Na3BiCl6 (C2) by r2SCAN+rVV10 shifted to the HSE06 gap => refractive index in the long-wavelength limit 1.80, electronic contribution to the dielectric constant 3.22, index of refraction n for 589 nm light 1.84, long-wavelength Δn 0.029, 589 nm birefringence 0.032, ν_d 24
rhombohedral Cs2Cu3ZrF12 (#166) by r2SCAN shifted to the HSE06 gap => refractive index in the long-wavelength limit 1.48, electronic contribution to the dielectric constant 2.18, index of refraction n for 589 nm light 1.49, long-wavelength Δn 0.072, 589 nm birefringence 0.079, ν_d 63
monoclinic BaSr2CoF8 (#10) by r2SCAN+U shifted to the HSE06 gap => refractive index in the long-wavelength limit 1.51, electronic contribution to the dielectric constant 2.28, index of refraction n for 589 nm light 1.52, long-wavelength Δn 0.015, 589 nm birefringence 0.016, ν_d 85
triclinic PuHCl4 (#2) by r2SCAN+rVV10 shifted to the HSE06 gap => refractive index in the long-wavelength limit 1.77, electronic contribution to the dielectric constant 3.14, index of refraction n for 589 nm light 1.80, long-wavelength Δn 0.064, 589 nm birefringence 0.069, ν_d 36
K2Np2VS6 (C2/m) by r2SCAN+rVV10 shifted to the HSE06 gap => refractive index in the long-wavelength limit 2.46, electronic contribution to the dielectric constant 6.03, index of refraction n for 589 nm light 2.93, long-wavelength Δn 0.501, 589 nm birefringence 1.084, photon energy at which the direct absorption coefficient reaches 1 μm⁻¹ 1.54 eV
triclinic K3CuF6 (#2) by r2SCAN shifted to the HSE06 gap => refractive index in the long-wavelength limit 1.48, electronic contribution to the dielectric constant 2.19, index of refraction n for 589 nm light 1.50, long-wavelength Δn 0.005, 589 nm birefringence 0.006, ν_d 32
rhombohedral K4ScPu3O8 (#166) by r2SCAN shifted to the HSE06 gap => refractive index in the long-wavelength limit 2.15, electronic contribution to the dielectric constant 4.62, index of refraction n for 589 nm light 2.68, long-wavelength Δn 0.329, 589 nm birefringence 1.012, photon energy at which the direct absorption coefficient reaches 1 μm⁻¹ 1.89 eV
triclinic C18H10F4 (#2) by r2SCAN+rVV10 shifted to the HSE06 gap => refractive index in the long-wavelength limit 1.84, electronic contribution to the dielectric constant 3.39, index of refraction n for 589 nm light 1.92, long-wavelength Δn 0.553, 589 nm birefringence 0.669, ν_d 14